{"formula": "Al2GaFeMn2", "sg": "Pmmm, No. 47", "xc": "r²SCAN", "shear modulus [GPa]": 78, "Young's modulus [GPa]": 190}
{"formula": "CsBa2LaPt2Zn2C12", "sg": "P-3m1", "xc": "r2SCAN+rVV10", "mean surface energy of the equilibrium shape [J/m²]": 0.84, "share of the equilibrium shape on its main form of face [%]": 66, "flatness of the equilibrium shape": 3.94, "elongation of the equilibrium shape": 1, "sphericity of the equilibrium shape": 0.68, "formation energy of a 5 nm particle [eV per atom]": -0.190}
{"formula": "Mg5Sc10HfZrTe21Se3", "sg": "P3m1", "case": "no spin", "xc": "r2SCAN+rVV10", "energy of formation [eV per atom]": -1.31}
{"formula": "VBe4AgO7", "sg": "P63mc, No. 186", "xc": "HSE", "calculated band gap [eV]": 2.22}
{"formula": "ZrBe4N4", "sg": "P4/nbm, No. 125", "xc": "r²SCAN", "energy of formation [eV per atom]": -1.20}
{"formula": "ThCo2PrLaSrO8", "sg": "P4mm, No. 99", "xc": "r2SCAN+U", "bulk modulus [GPa]": 142}
{"formula": "Cr10FeMnN12", "sg": "P4mm, No. 99", "xc": "r²SCAN", "energy of formation [eV per atom]": -0.74}
{"formula": "Sc2ON", "sg": "P63/mmc, No. 194", "case": "(20-23)-oriented surface", "xc": "r²SCAN", "surface energy [J/m²]": 1.68}
{"formula": "Pt6La4O19", "sg": "Pn-3, No. 201", "case": "(111)-oriented surface", "xc": "r²SCAN", "surface energy [J/m²]": 1.32}
{"formula": "AgGaTe2", "sg": "I-42d", "xc": "r2SCAN+rVV10", "shear modulus [GPa]": 17, "Young's modulus [GPa]": 47}
{"formula": "Zr8Y7N16", "sg": "R-3m, No. 166", "xc": "GGA-PBEsol", "net moment [μB per atom]": 0.00}
{"formula": "Pt5RhGe2", "sg": "P-1, No. 2", "case": "(001)-oriented surface, slab: large", "xc": "r²SCAN", "adsorption energy of H2O by r2SCAN [eV]": -0.49, "adsorption energy of NH3 by r2SCAN [eV]": -1.08, "adsorption energy of H2O less that of NH3 by r2SCAN [eV]": 0.59}